Computed values

Task: estimate the r²SCAN result for Cl bound to the Ni vacancy in dinickel silicide (Ni₂Si) in Pnma, #62 (the lowest of the inequivalent Ni sites, Cl next to 8 Ni, one Si atom moved from its own site to a site of Ni).
Answer: shortest chlorine-nickel distance 2.15 Å and off-centre distance of chlorine from the closest ideal silicon site (vacated) 0.29 Å